[r2SCAN+rVV10] As3 Ba2 F1 Mn3 (P4/nmm, no. 129): maximum local magnetic moment = 3.94 Bohr magnetons, saturation magnetization = 0.00 T, lowest energy among non-FM spin configurations, referenced to FM = -448 meV per magnetic atom